Within LAK on r2SCAN geometries, an O atom (bonded to 1 In, 1 Ga and 1 Zn at 1.87 to 2.09 Å) in amorphous InGaZnO4 (cooled at 3 K/ps) (defect-free, quenched sample 5) (remark: such values missed their lab check; a learned potential made the glass) is found to have a ¹⁷O QCC (C_Q) of 2.62 MHz.